First-principles data

wolframite-type WMgO4 | r²SCAN+U | mass density 6.89 g/cc [experimental value: density = 6.89 g/cm³]
β-FeSe (space group P4/nmm) | r²SCAN+rVV10 | maximum atomic magnetic moment μ_max 3.05 μB | net magnetization 0.00 T | min(E_non-FM) − EFM -355 meV per magnetic atom